{"compound": "hydroxylated α-cristobalite SiO2(101) (single silanols, 4.9 OH/nm²)", "system": "O atom (in C5H13O2Si; bonded to C and Si; accepting an H bond from O; one of 2 alike) of the adsorbed product of the step O-H* + Si(nPr)(OMe)3 → O-Si(nPr)(OMe)2* + MeOH, coverage 0.61 × 10¹⁴ cm⁻²", "method": "PBEsol ΔSCF on r²SCAN+rVV10 geometries", "remark": "not checked against measurements; the product may have lower forms", "core-level O 1s binding-energy shift (relative to O bonded to C and Si in gaseous Si(nPr)(OMe)3) [eV]": 0.51}
{"compound": "wurtzite AlN", "system": "Ca-vacancy pair (Ca_Al–Va_N), charge state -2", "method": "r2SCAN meta-GGA", "remark": "such values missed their lab check", "initial-state N 1s core-level binding energy shift relative to pristine bulk for an atom 2.7 Å from the defect center (3rd highest value among 3 inequivalent site types at that distance) [eV]": -1.84, "nitrogen 1s initial-state chemical shift in binding energy, referenced to the perfect lattice, for the atom with the 2nd highest value among 3 distinct kinds lying 2.7 Å from the centre of the defect [eV]": -1.78, "initial-state ΔEB(N 1s), defective minus perfect crystal, for a single atom 2.7 Å from the defect centre (highest signed value of 3 site types there) [eV]": -1.66, "N 1s binding energy shift relative to defect-free bulk in the initial-state approximation (single atom 2.9 Å from the defect centre) [eV]": -0.76, "N 1s binding energy shift relative to defect-free bulk in the initial-state approximation (single atom 3.1 Å from the defect centre) [eV]": -0.54, "N 1s binding energy shift relative to defect-free bulk in the initial-state approximation (single atom 3.2 Å from the defect centre) [eV]": -0.80}
{"compound": "monoclinic HfO2", "space_group": "P2_1/c", "system": "La-N pair (La_Hf–N_O), charge -1, spin 1/2, on the O site with 4 Hf at a mean 2.20 Å, about C1 symmetry, nucleus: La with 6 O at 2.23 to 2.44 Å and 1 N at 2.42 Å, part of the defect, 2.42 Å from the atom with the most spin", "method": "HSE06 hybrid DFT", "remark": "this charge is never the stable one; the isotropic part lacks core polarization", "¹³⁹La A-tensor principal component (smallest in magnitude) [MHz]": 91.3, "lanthanum-139 principal hyperfine constant A2 (second largest in magnitude) [MHz]": 91.9, "largest-magnitude principal value of the ¹³⁹La hyperfine tensor [MHz]": 311}
{"compound": "F-terminated m-ZrO2(-111) (18.0 F nm⁻²)", "system": "reaction Zr(acac)* + F* + Sn(acac)2(g) → Zr(acac)2* + SnF(acac)(g) at a top Zr atom (originally bonded to 6 F; already out on the surface, 6.4 Å from its lattice site), after surface restructuring, in a cell of 1.33 nm²", "method": "RPBE//r²SCAN+rVV10", "remark": "not checked against measurements; includes a rearrangement of the surface; the last uptake includes an O atom's return to its site; the surface has many rebuilt forms, and lower ones may exist; the surface is metastable, as it has a lower form", "reaction energy of the ligand's uptake [eV]": -0.37}
{"compound": "Ru", "space_group": "P6_3/mmc", "system": "F(off-centre, vacant Ru site)–S(Ru site) pair, supercell size: 96 sites", "method": "RPBE on rescaled r²SCAN geometries", "remark": "the same calculation in r2SCAN missed its lab check on indium's pairs in Cu and Ag; may include binding to the vacancy beside F; the two sharing one site, which wasn't tried, may be lower; the interaction reaches far, so further shells and periodic images may matter", "binding energy of the lowest-energy configuration found (positive = attractive) [eV]": 1.332}
{"compound": "OH-terminated m-ZrO2(-111) (4.5 bridging OH nm⁻²)", "system": "N atom (bonded to 2 C and Zr; one of 2 alike) of intact adsorbed Zr(NEtMe)4, coverage 0.75 × 10¹⁴ cm⁻²", "method": "HSE06 ΔSCF on r²SCAN+rVV10 geometries", "remark": "not checked against measurements; a bond of the surface opens", "ΔEB(N 1s) relative to N bound to 2 C and Zr in TEMAZr vapor [eV]": -0.53}